{"compound": "L12 Mg3In", "method": "isotropic Eliashberg theory in PBEsol", "superconducting Tc within the isotropic approximation to Eliashberg theory [K]": 0.1, "experiment": "superconducting temperature = 2.2 K (AuCu3 type)"}